Simulation summary

Li<sub>2</sub>GeC<sub>3</sub>I<sub>4</sub> (P-3m1) | r2SCAN+rVV10 | heat of formation: -0.61 eV/atom
LaMgOsSi2 (P4/nmm) | GGA-PBE | volume per atom: 20.1 Å3/atom
SrSn<sub>2</sub>Sb<sub>2</sub> (strontium tin antimonide) (R-3m), temperature: 300 | scattering in proportion to the density of states in r2SCAN with spin-orbit coupling | Seebeck coefficient α (no doping, 300 K, 1/τ ∝ DOS): 49 μV K⁻¹
NaMnGe (sodium manganese germanide) (P4/nmm) | LDA | magnetisation with non-collinear order allowed: 0.00 T | E<sub>FM</sub> − E<sub>min</sub> (minimum over collinear and non-collinear orders): 53 meV per magnetic atom
Sr<sub>7</sub>Br<sub>12</sub> (strontium bromide) (R-3) | HSEsol | calculated E<sub>g</sub>: 1.61 eV
La2Pt3Si5 (Ibam) | r²SCAN | volume per atom: 18.1 Å3/atom
Hf2Ru6B (Fm-3m) | r²SCAN | magnetic moment per atom: 0.00 Bohr magnetons per atom
RuVO<sub>4</sub> (ruthenium vanadium oxide) (Cmmm) | GGA-PBE | volume per atom: 10.2 Å3/atom